Calculated properties

ZnLiNaSeS (Cm) | DFT-PBEsol | mean distance from Se to its 4 nearest neighbours: 2.490 Å | mean distance from S to its 4 nearest neighbours: 2.402 Å
ordered AuAlSe1.5S0.5 (P1) | DFT-r2SCAN | mean distance from Se to its 4 nearest neighbours: 2.521 Å
ordered Mg0.4Cd0.6Se0.2S0.8 (Cm) | DFT-PBEsol | mean distance from Se to its 4 nearest neighbours: 2.573 Å | mean distance from S to its 4 nearest neighbours: 2.501 Å
InZnAgTe2Se (P1) | DFT-r2SCAN | mean distance from Se to its 4 nearest neighbours: 2.606 Å
ordered AgInSe1.5S0.5 (C2) | DFT-r2SCAN | mean distance from Se to its 4 nearest neighbours: 2.638 Å | mean distance from S to its 4 nearest neighbours: 2.514 Å
Zn3Cd3SeOTe4 (Cm) | DFT-r2SCAN | mean distance from Se to its 4 nearest neighbours: 2.651 Å | mean distance from O to its 4 nearest neighbours: 2.247 Å
ordered Mg0.25Cd0.25Zn0.5Se0.5S0.5 (C2) | DFT-HSE06 | mean distance from Se to its 4 nearest neighbours: 2.538 Å | mean distance from S to its 4 nearest neighbours: 2.433 Å
CuAlSeS (Cm) | DFT-r2SCAN | mean distance from Se to its 4 nearest neighbours: 2.407 Å | mean distance from S to its 4 nearest neighbours: 2.315 Å
Zn3Mg3S2Se4 (Cm) | DFT-r2SCAN | mean distance from Se to its 4 nearest neighbours: 2.513 Å
GaHg2CuTe2SeS (P1) | DFT-r2SCAN | mean distance from Se to its 4 nearest neighbours: 2.574 Å
ZnCd5Se3STe2 (Cm) | DFT-HSE06 | mean distance from Se to its 4 nearest neighbours: 2.655 Å | mean distance from S to its 4 nearest neighbours: 2.581 Å
ordered CuAlSe0.5S1.5 (C2) | DFT-HSE06 | mean distance from Se to its 4 nearest neighbours: 2.417 Å | mean distance from S to its 4 nearest neighbours: 2.302 Å
ordered HgSe0.75S0.25 (Amm2) | DFT-r2SCAN | mean distance from Se to its 4 nearest neighbours: 2.679 Å
CdHg3SeS2Te (Cm) | DFT-r2SCAN | mean distance from Se to its 4 nearest neighbours: 2.681 Å | mean distance from S to its 4 nearest neighbours: 2.594 Å
MgLi2GeSe3S (P1) | DFT-r2SCAN | mean distance from Se to its 4 nearest neighbours: 2.517 Å
ordered Mg0.5Cd0.5Se0.75S0.25 (P1) | DFT-r2SCAN | mean distance from Se to its 4 nearest neighbours: 2.623 Å
Zn3Hg3Se4Te2 (Cm) | DFT-r2SCAN | mean distance from Se to its 4 nearest neighbours: 2.610 Å